Calculated properties

When a neutral C interstitial (C_i) in NiHfP2 in P4/nmm (32 atoms per supercell) is calculated with HSE03 (remark: doubtful: the average over energy may be far from the value at the Fermi level itself, and can even change the other way), the near-Fermi-level density of states (DOS, window half-width ≈ 0.4 eV) is 0.240 states/eV per atom.